Calculated properties

Within r2SCAN+rVV10, a two-dimensional (2D) nanosheet of CaTlI3 (#11) (2 layers) is found to have a CBM depth below vacuum of 2.58 eV.
A (1 1 0) slab of δ-TaNO (9.7 Å film) was studied in DFT-r2SCAN, where its CBM depth below vacuum equals 4.11 eV.
Within sX-LDA, a (0 1 0) slab of FrSeO2F (#11) (9.9 Å film) is found to have a CBM depth below vacuum of 2.80 eV.
Within DFT-r2SCAN, a neutral Se monovacancy (site 3 of 3) in a sheet of HfSnSSe3 (24-atom cell) (remark: doubtful) is found to have a CBM depth below vacuum of 5.24 eV.
Within WC, a (1 0 0) slab of Si3Ge2Sn (#119) (6.0 Å film, hydrogen-capped) is found to have a CBM depth below vacuum of 3.43 eV.
A (11-20) slab of In2Se (#164) (8.1 Å film) was studied in DFT-HSE06 (remark: doubtful), where its CBM depth below vacuum equals 3.61 eV.
The (001) surface of RbSrCl3 (Pnma) (7.6 Å film) was studied in HISS, where its CBM depth below vacuum equals 1.69 eV.
The (11-20) surface of MgCd2ZnS4 (R3m) (10.0 Å film) was studied in DFT-HSE06, where its CBM depth below vacuum equals 3.61 eV.
Within vdW-DF-C09, a sheet of Sr2SeBr2 (R-3m) (2 layers) is found to have a CBM depth below vacuum of 3.18 eV.
Within DFT (LDA), a (0 1 0) slab of ordered BaSe0.5Te0.5 (#59) (6.8 Å film) is found to have a CBM depth below vacuum of 2.02 eV.
A (0 1 0) slab of ordered CaS0.8Se0.2 (#12) (4.0 Å film) was studied in HSE12s, where its CBM depth below vacuum equals 2.00 eV.
A (1 0 0) slab of MgAg2GeO4 (#82) (12.5 Å film) was studied in DFT (LDA), where its CBM depth below vacuum equals 5.95 eV.
The (110) surface of Ga2GeTe (I-42d) (16.8 Å film) was studied in DFT (LDA), where its CBM depth below vacuum equals 4.27 eV.
A sheet of TeO3 (C2/m) (2 layers) was studied in rVV10, where its CBM depth below vacuum equals 7.23 eV.
Within DFT-PBEsol, a (11-20) slab of Ga3B2NP4 (#160) (3.4 Å film) is found to have a CBM depth below vacuum of 3.94 eV.
A (0 1 0) slab of BaYCuSe3 (#11) (6.1 Å film) was studied in vdW-DF-C09, where its CBM depth below vacuum equals 3.09 eV.
A sheet of TlHCl2 (P21/m) (1 layer) was studied in SCAN+rVV10, where its CBM depth below vacuum equals 3.49 eV.
Within mBEEF, a two-dimensional (2D) nanosheet of ordered MoS0.5Se0.5Te (#12) (2 layers) is found to have a CBM depth below vacuum of 3.62 eV.
Within HSEsol, a (0 0 1) slab of Ti4SnTe8 (#216) (5.6 Å film) (remark: doubtful: this k-mesh is coarse for a metal) is found to have a CBM depth below vacuum of 4.75 eV.
Within N12, a (11-20) slab of ordered In0.25Al0.75Sb (#160) (11.1 Å film) is found to have a CBM depth below vacuum of 3.83 eV.
A (0001) film of Ge3N4 (about 8 Å thick, with P for the outermost N) was studied in DFT-HSE06, where its CBM depth below vacuum equals 4.39 eV.
Within HSEsol, a (11-20) slab of Ca2SF2 (about 10 Å thick (on the ordered crystal's own axes)) is found to have a CBM depth below vacuum of 1.24 eV.
Within HSEsol, a sheet of Sb3AsS6 (P21/m) (1 layer) is found to have a CBM depth below vacuum of 4.40 eV.
A (0 0 1) slab of Bi2O2Se (#15) (11.5 Å film) was studied in vdW-DF3-opt1, where its CBM depth below vacuum equals 4.37 eV.
A (0 1 0) slab of InAl2N3 (#9) (9.7 Å film) was studied in r2SCAN+D3(BJ), where its CBM depth below vacuum equals 3.56 eV.
Within HISS, a (1 0 0) slab of Rb2CdF2Cl2 (#139) (6.9 Å film) is found to have a CBM depth below vacuum of 1.75 eV.
A (0 1 0) slab of BaCF (#12) (10.8 Å film) was studied in r2SCAN+rVV10, where its CBM depth below vacuum equals 0.98 eV.
Within r2SCAN+D3(BJ), a (1 1 0) slab of YTaN2O (#26) (12.5 Å film) is found to have a CBM depth below vacuum of 3.30 eV.
A (11-20) slab of Ga4N3P (#160) (6.7 Å film) was studied in BEEF-vdW, where its CBM depth below vacuum equals 4.47 eV.
A (1 1 0) slab of BeH2 (#122) (11.1 Å film) was studied in DFT-PBEsol, where its CBM depth below vacuum equals 3.88 eV.
The (100) surface of Cs2SnCl4Br2 (I4/mmm) (11.3 Å film) was studied in HSEsol, where its CBM depth below vacuum equals 4.19 eV.
Within r2SCAN+D3(BJ)-ATM, a (1 0 0) slab of Sr3GeO (#62) (14.2 Å film) is found to have a CBM depth below vacuum of 1.66 eV.